DFT results

Calculations on the gas-phase reaction ZnI2 → ZnI + I with ωB97M-V//PBE0-D3(BJ) yield an enthalpy of reaction at 298 K of 298.9 kJ/mol.
With r2SCAN-D4//ωB97X-D3(BJ), we obtain for the gas-phase protolysis ZrCl4 + H2O2 → Zr(OOH)Cl3 + HCl (remark: the same calculation in ωB97M-V missed its lab check on transition metals' reaction enthalpies) a ΔH_rxn at 298 K of -5.3 kJ/mol.
With PBE0-D3(BJ), we obtain for the gas-phase reaction VCp2 + HF → VCpF + CpH (remark: not checked against measurements) an enthalpy of reaction at 298 K of 76.0 kJ/mol and a ΔS(298 K, 1 bar) for the reaction of 50 J/(mol K).
Calculations on the gas-phase reaction SiH3(NHMe) → SiH4 + HN=CH2 with CCSD(T)//PBE0-D3(BJ) (remark: not checked against measurements) yield an enthalpy of reaction at 298 K of 143.7 kJ/mol.
With CCSD(T)//PBE0-D3(BJ), we obtain for the gas-phase reaction MoEt4 → MoHEt3 + C2H4 (remark: not checked against measurements) an enthalpy of reaction at 298 K of 123.4 kJ/mol.
With PW6B95-D3(BJ)//ωB97X-D3(BJ), we obtain for the gas-phase abstraction CuCl + H → Cu + HCl (remark: the same calculation in ωB97M-V missed its lab check on transition metals' reaction enthalpies) a ΔH_rxn at 298 K of -73.2 kJ/mol.
With r2SCAN-D4//PBE0-D3(BJ), we obtain for the gas-phase reaction Zr(N(CH3)2)3Cp → Zr(N(CH3)2)2Cp + N(CH3)2 (remark: not checked against measurements) an enthalpy of reaction at 298 K of 324.0 kJ/mol.
With CCSD(T)//PBE0-D3(BJ), we obtain for the gas-phase reaction SnH3Et → SnH2 + C2H6 (remark: not checked against measurements) an enthalpy of reaction at 298 K of 49.3 kJ/mol.
Calculations on the vapor-phase oxidative addition (OA) step CuCl + CH₃CH₂I → Cu(C₂H₅)ClI with ωB97M-V//ωB97X-D3(BJ) (remark: this method missed its lab check on transition metals' reaction enthalpies; a species has a lower, rearranged form; a species is a high-lying triplet, not what would really form) yield a ΔH_rxn at 298 K of 68.2 kJ/mol, a Gibbs free energy of reaction at 100 °C and 1 bar of 107.0 kJ/mol, a Gibbs free energy of reaction at 200 °C and 1 bar of 118.6 kJ/mol, a Gibbs free energy of reaction at 300 °C and 1 bar of 130.1 kJ/mol and a Gibbs free energy of reaction at 400 °C and 1 bar of 141.6 kJ/mol.
With CCSD(T)//PBE0-D3(BJ), we obtain for the gas-phase reaction SnMe3(NHEt) → SnMe3(NH2) + C2H4 (remark: not checked against measurements) an enthalpy of reaction at 298 K of 59.6 kJ/mol.
Calculations on the gas-phase protolysis MoCl5 + N2H4 → Mo(NH2NH)Cl4 + HCl with PW6B95-D3(BJ)//ωB97X-D3(BJ) (remark: the same calculation in ωB97M-V missed its lab check on transition metals' reaction enthalpies) yield a ΔH_rxn at 298 K of -54.8 kJ/mol.
Calculations on the gas-phase oxidative addition Ru(dmbd)(CO)2 + Si2H6 → Ru(SiH3)2(dmbd)(CO)2 (dmbd: 2,3-dimethylbutadiene) with PBE0-D3(BJ)//ωB97X-D3(BJ) (remark: the same calculation in ωB97M-V missed its lab check on transition metals' reaction enthalpies; the bond is only partly broken in the product) yield a ΔH_rxn at 298 K of -145.0 kJ/mol.
With r2SCAN-D4//PBE0-D3(BJ), we obtain for the gas-phase reaction Ru(cymene)(chd) → Ru(cymene) + chd (chd: 1,3-cyclohexadiene, cymene: p-cymene) (remark: not checked against measurements) an enthalpy of reaction at 298 K of 366.6 kJ/mol.
Calculations on the vapor-phase oxidative addition (OA) step Co(CH₂CHCH₂)(CO)₂ + SiH₂Cl₂ → CoH(CH₂CHCH₂)(SiHCl₂)(CO)₂ with ωB97M-V//ωB97X-D3(BJ) (remark: this method missed its lab check on transition metals' reaction enthalpies; a species has a lower, rearranged form; the bond is only partly broken in the product) yield a ΔH_rxn at 298 K of -54.9 kJ/mol, a Gibbs free energy of reaction at 100 °C and 1 bar of 12.9 kJ/mol, a Gibbs free energy of reaction at 200 °C and 1 bar of 31.6 kJ/mol, a Gibbs free energy of reaction at 300 °C and 1 bar of 50.1 kJ/mol and a Gibbs free energy of reaction at 400 °C and 1 bar of 68.6 kJ/mol.
Calculations on the gas-phase reaction Al(CH3CH(CH2)CH3)2(Me-amd) → AlH(CH3CH(CH2)CH3)(Me-amd) + CH3C(CH2)CH3 (Me-amd: N,N'-dimethylacetamidinate) with r2SCAN+rVV10//PBE0-D3(BJ) (remark: not checked against measurements) yield an enthalpy of reaction at 298 K of 105.3 kJ/mol.
With ωB97M(2)//PBE0-D3(BJ), we obtain for the gas-phase reaction ZrCl3(OEt) → ZrCl3(OH) + C2H4 (remark: not checked against measurements) an enthalpy of reaction at 298 K of 76.9 kJ/mol.
Calculations on the gas-phase reaction SiH2(NEt2)2 + HF → SiH2F(NEt2) + HNEt2 with CCSD(T)//PBE0-D3(BJ) (remark: not checked against measurements) yield an enthalpy of reaction at 298 K of -87.0 kJ/mol.
With ωB97M-V//PBE0-D3(BJ) in PySCF, we obtain for the gas-phase reaction Al(EtCp)(CH3)2 → Al(cyclo[C(CH2)CHCHCHCH])(CH3)2 + CH3 (remark: not checked against measurements) an enthalpy of reaction at 298 K of 319.3 kJ/mol.
Calculations on the gas-phase ligand exchange IrH(CO)4 + SiH2Cl2 → IrCl(CO)4 + SiH3Cl with r2SCAN-D4//ωB97X-D3(BJ) (remark: not checked against measurements) yield a ΔH_rxn at 298 K of 103.1 kJ/mol.
Calculations on the gas-phase reaction Al(N(CH3)2)2I → Al(N(CH3)2)2 + I with rev-vdW-DF2//PBE0-D3(BJ) (remark: not checked against measurements) yield an enthalpy of reaction at 298 K of 336.8 kJ/mol.
Calculations on the gas-phase reaction SnEt4 + H2O → SnEt3(OH) + C2H6 with PBE0-D3(BJ) (remark: not checked against measurements) yield an enthalpy of reaction at 298 K of -50.0 kJ/mol and a ΔS(298 K, 1 bar) for the reaction of 26 J/(mol K).
Calculations on the gas-phase reaction Rh(allyl)(chd) + NH3 → Rh(NH2)(chd) + propene (chd: 1,3-cyclohexadiene) with r2SCAN-D4//PBE0-D3(BJ) (remark: not checked against measurements) yield an enthalpy of reaction at 298 K of 74.9 kJ/mol.
Calculations on the gas-phase reaction SiHMe3 + H2O → SiMe3(OH) + H2 with ωB97M(2)//PBE0-D3(BJ) yield an enthalpy of reaction at 298 K of -90.2 kJ/mol.
Calculations on the gas-phase reaction Ta(OMe)5 + NH3 → Ta(NH2)(OMe)4 + MeOH with r2SCAN-D4//PBE0-D3(BJ) (remark: not checked against measurements) yield an enthalpy of reaction at 298 K of 48.9 kJ/mol.
With r2SCAN+rVV10//PBE0-D3(BJ), we obtain for the gas-phase reaction Ru(cymene)(chd) → Ru(chd) + cymene (chd: 1,3-cyclohexadiene, cymene: p-cymene) (remark: not checked against measurements) an enthalpy of reaction at 298 K of 330.2 kJ/mol.
Calculations on the gas-phase ligand exchange RhF6 + SiH2Cl2 → RhHF5 + SiHCl2F with ωB97M-V//ωB97X-D3(BJ) (remark: not checked against measurements; a species has a lower, rearranged form) yield a ΔH_rxn at 298 K of -218.3 kJ/mol, a Gibbs free energy of reaction at 100 °C and 1 bar of -235.2 kJ/mol, a Gibbs free energy of reaction at 200 °C and 1 bar of -239.4 kJ/mol, a Gibbs free energy of reaction at 300 °C and 1 bar of -243.7 kJ/mol and a Gibbs free energy of reaction at 400 °C and 1 bar of -247.8 kJ/mol.
With ωB97M-V//ωB97X-D3(BJ), we obtain for the bimolecular gas-phase exchange SiCl(CH₃)₃ + AlH₃ → SiHCl(CH₃)₂ + AlH₂(CH₃) (remark: not checked against measurements) a ΔH_rxn at 298 K of 8.8 kJ/mol, a Gibbs free energy of reaction at 100 °C and 1 bar of -4.5 kJ/mol, a Gibbs free energy of reaction at 200 °C and 1 bar of -7.6 kJ/mol, a Gibbs free energy of reaction at 300 °C and 1 bar of -10.7 kJ/mol and a Gibbs free energy of reaction at 400 °C and 1 bar of -13.7 kJ/mol.
With ωB97M-V//ωB97X-D3(BJ), we obtain for the gas-phase ligand exchange Ni(tmeda)Cl2 + AlH(CH3)2 → NiH(tmeda)Cl + Al(CH3)2Cl (tmeda: tetramethylethylenediamine) (remark: not checked against measurements; a ground state's spin is unsure) a ΔH_rxn at 298 K of -4.0 kJ/mol, a Gibbs free energy of reaction at 100 °C and 1 bar of -7.5 kJ/mol, a Gibbs free energy of reaction at 200 °C and 1 bar of -8.5 kJ/mol, a Gibbs free energy of reaction at 300 °C and 1 bar of -9.6 kJ/mol and a Gibbs free energy of reaction at 400 °C and 1 bar of -10.6 kJ/mol.
Calculations on the gas-phase oxidative addition Pt(CH3)2 + HI → PtH(CH3)2I with PBE0-D3(BJ)//ωB97X-D3(BJ) (remark: the same calculation in ωB97M-V missed its lab check on transition metals' reaction enthalpies) yield a ΔH_rxn at 298 K of -130.1 kJ/mol.
Calculations on the gas-phase reaction SeH(iPr) → SeH2 + propene with r2SCAN-D4//PBE0-D3(BJ) (remark: not checked against measurements) yield an enthalpy of reaction at 298 K of 84.5 kJ/mol.
Calculations on the gas-phase reaction HfCpCl3 → HfCpCl2 + Cl with r2SCAN+rVV10//PBE0-D3(BJ) (remark: not checked against measurements) yield an enthalpy of reaction at 298 K of 488.2 kJ/mol.
With ωB97M(2)//PBE0-D3(BJ), we obtain for the gas-phase reaction GeCl3(NEtMe) → GeCl3(NHMe) + C2H4 (remark: not checked against measurements) an enthalpy of reaction at 298 K of 82.7 kJ/mol.